Simulation summary

- SrSnTe2 in R-3m: r²SCAN+rVV10 Sr phonon band center 106 cm^-1, Sn phonon band center 70 cm^-1, Te phonon band center 84 cm^-1
- Mg2NiO3 in Immm: r²SCAN+U Mg phonon band center 348 cm^-1, Ni phonon band center 233 cm^-1, O phonon band center 444 cm^-1
- B1 caesium hydride: r²SCAN+rVV10 Cs phonon band center 45 cm^-1, H phonon band center 546 cm^-1
- barium molybdate(VI) in I41/amd: r2SCAN Ba phonon band center 103 cm^-1, Mo phonon band center 292 cm^-1, O phonon band center 408 cm^-1
- AgCrTe2 in R3m: r²SCAN+rVV10 Ag phonon band center 73 cm^-1, Cr phonon band center 198 cm^-1, Te phonon band center 113 cm^-1
- BaSnP2Se8 in P-3: r²SCAN+rVV10 Ba phonon band center 58 cm^-1, Sn phonon band center 117 cm^-1, P phonon band center 357 cm^-1, Se phonon band center 127 cm^-1
- potassium triniobate in Cmcm: r2SCAN K phonon band center 112 cm^-1, Nb phonon band center 261 cm^-1, O phonon band center 429 cm^-1
- Pt2Mo-type VNi2: r2SCAN V phonon band center 227 cm^-1, Ni phonon band center 206 cm^-1
- Sc(NH3)Cl3 in P-1: r²SCAN+rVV10 Sc phonon band center 232 cm^-1, N phonon band center 551 cm^-1, H phonon band center 1687 cm^-1, Cl phonon band center 166 cm^-1
- LiZnSb in F-43m: r2SCAN Li phonon band center 290 cm^-1, Zn phonon band center 119 cm^-1, Sb phonon band center 112 cm^-1
- Cr4GeS8 in F-43m: r2SCAN Cr phonon band center 230 cm^-1, Ge phonon band center 195 cm^-1, S phonon band center 269 cm^-1
- Ba3NiSn2O9 in P-3m1: r²SCAN+U average phonon frequency 267 cm^-1, first-moment Debye temperature 513 K, largest gap in the phonon spectrum 10 cm^-1, vibrational energy at 0 K 49.7 meV atom⁻¹, isochoric specific heat capacity (298 K) 0.374 J/(g K)
- cadmium(II) sulfide in R3m: r²SCAN+rVV10 Cd phonon band center 100 cm^-1, S phonon band center 249 cm^-1
- nickel(II) selenite in Pnma: r²SCAN+U Ni phonon band center 200 cm^-1, Se phonon band center 266 cm^-1, O phonon band center 447 cm^-1
- potassium hexafluoronickelate in Fm-3m: r²SCAN+U K phonon band center 123 cm^-1, Ni phonon band center 400 cm^-1, F phonon band center 317 cm^-1
- BaCo2Ge2 in I4/mmm: r2SCAN Ba phonon band center 87 cm^-1, Co phonon band center 190 cm^-1, Ge phonon band center 170 cm^-1